First-principles data

compound & symmetry & theory & result \\
\hline
CsLi$_{2}$(OH)$_{3}$ & No. 11 & r2SCAN & mean Bader basin volume V$_{Bader}$ of Cs 32.1 Å^3; mean Bader basin volume V$_{Bader}$ of Li 3.1 Å^3; mean Bader basin volume V$_{Bader}$ of O 18.5 Å^3; mean Bader basin volume V$_{Bader}$ of H 2.8 Å^3 \\
TlPuSiS$_{4}$ & No. 2 & r²SCAN+rVV10 & mean Bader basin volume V$_{Bader}$ of Tl 30.3 Å^3; mean Bader basin volume V$_{Bader}$ of Pu 20.3 Å^3; mean Bader basin volume V$_{Bader}$ of Si 5.4 Å^3; mean Bader basin volume V$_{Bader}$ of S 29.2 Å^3 \\
Sn$_{5}$S$_{2}$I$_{6}$ & No. 12 & r²SCAN+rVV10 & mean Bader basin volume V$_{Bader}$ of Sn 25.1 Å^3; mean Bader basin volume V$_{Bader}$ of S 25.9 Å^3; mean Bader basin volume V$_{Bader}$ of I 44.3 Å^3 \\
Ba$_{3}$SiSe$_{5}$ & No. 62 & r²SCAN+rVV10 & mean Bader basin volume V$_{Bader}$ of Ba 27.4 Å^3; mean Bader basin volume V$_{Bader}$ of Si 7.4 Å^3; mean Bader basin volume V$_{Bader}$ of Se 36.4 Å^3 \\
Mn-Pt-Au compound Mn$_{2}$PtAu$_{6}$ & No. 12 & r2SCAN & mean Bader basin volume V$_{Bader}$ of Mn 10.9 Å^3; mean Bader basin volume V$_{Bader}$ of Pt 18.5 Å^3; mean Bader basin volume V$_{Bader}$ of Au 18.4 Å^3 \\
ZrRu4Si2 & Pnma & r2SCAN & mean Bader basin volume V$_{Bader}$ of Zr 12.4 Å^3; mean Bader basin volume V$_{Bader}$ of Ru 16.9 Å^3; mean Bader basin volume V$_{Bader}$ of Si 10.2 Å^3 \\
thallium palladium gallium fluoride (TlPdGaF$_{6}$) & No. 149 & r2SCAN & mean Bader basin volume V$_{Bader}$ of Tl 32.0 Å^3; mean Bader basin volume V$_{Bader}$ of Pd 15.8 Å^3; mean Bader basin volume V$_{Bader}$ of Ga 6.5 Å^3; mean Bader basin volume V$_{Bader}$ of F 15.3 Å^3 \\
Y-Fe-Ir compound YFeIr & No. 74 & r2SCAN & mean Bader basin volume V$_{Bader}$ of Y 14.3 Å^3; mean Bader basin volume V$_{Bader}$ of Fe 14.1 Å^3; mean Bader basin volume V$_{Bader}$ of Ir 23.5 Å^3 \\
yttrium sulfide (Y$_{4}$S$_{3}$) & No. 166 & r²SCAN+rVV10 & mean Bader basin volume V$_{Bader}$ of Y 20.2 Å^3; mean Bader basin volume V$_{Bader}$ of S 26.8 Å^3 \\
β-ThCl$_{4}$ & - & r²SCAN+rVV10 & mean Bader basin volume V$_{Bader}$ of Th 19.1 Å^3; mean Bader basin volume V$_{Bader}$ of Cl 29.0 Å^3 \\
Sr-Pt-Al compound Sr$_{3}$Pt$_{2}$Al$_{2}$ & No. 57 & r2SCAN & mean Bader basin volume V$_{Bader}$ of Sr 20.8 Å^3; mean Bader basin volume V$_{Bader}$ of Pt 37.6 Å^3; mean Bader basin volume V$_{Bader}$ of Al 21.9 Å^3 \\
Y-Nb-Fe compound YNb$_{2}$Fe$_{2}$ & No. 139 & r2SCAN & mean Bader basin volume V$_{Bader}$ of Y 15.7 Å^3; mean Bader basin volume V$_{Bader}$ of Nb 17.9 Å^3; mean Bader basin volume V$_{Bader}$ of Fe 19.5 Å^3 \\
Ba-Au-Zn compound BaAu$_{2}$Zn$_{3}$ & No. 12 & r2SCAN & mean Bader basin volume V$_{Bader}$ of Ba 28.2 Å^3; mean Bader basin volume V$_{Bader}$ of Au 27.9 Å^3; mean Bader basin volume V$_{Bader}$ of Zn 15.5 Å^3 \\
C$_{5}$H$_{5}$N$_{5}$ & No. 14 & r²SCAN+rVV10 & mean Bader basin volume V$_{Bader}$ of C 9.3 Å^3; mean Bader basin volume V$_{Bader}$ of H 5.4 Å^3; mean Bader basin volume V$_{Bader}$ of N 13.3 Å^3 \\
calcium europium vanadium oxide (CaEu$_{3}$V$_{4}$O$_{12}$) & No. 6 & r²SCAN+U & mean Bader basin volume V$_{Bader}$ of Ca 11.5 Å^3; mean Bader basin volume V$_{Bader}$ of Eu 15.2 Å^3; mean Bader basin volume V$_{Bader}$ of V 7.0 Å^3; mean Bader basin volume V$_{Bader}$ of O 11.7 Å^3 \\
KGaAs$_{2}$O$_{7}$ & No. 2 & r2SCAN & mean Bader basin volume V$_{Bader}$ of K 20.4 Å^3; mean Bader basin volume V$_{Bader}$ of Ga 6.8 Å^3; mean Bader basin volume V$_{Bader}$ of As 7.8 Å^3; mean Bader basin volume V$_{Bader}$ of O 15.5 Å^3 \\